DFT results

Within LDA on r2SCAN+rVV10 geometries, a Pca2_1 Hf0.5Zr0.5O2 (100) slab in vacuum (6 cation layers) (spontaneous polarization along c, Hf/Zr/Hf/Zr plane sequence, top and bottom surfaces each with 4 H2O added per 26 Å²) (remark: not checked against measurements) is found to have an energy relative to the bulk monoclinic (P21/c) phase and free H2O at 0 K of -424.6 meV per cation and an energy of the crystal that it was cut from relative to the bulk monoclinic (P21/c) phase of 43.3 meV per cation. an unsupported 5-cation-layer HfO2 (111) slab cleaved from the monoclinic P21/c phase (adsorbate density 1 H2O/49 Å² on each face) was studied in LDA on r2SCAN+rVV10 geometries (remark: not checked against measurements), where its energy relative to the bulk monoclinic (P21/c) phase and free H2O at 0 K equals 284.7 meV per cation.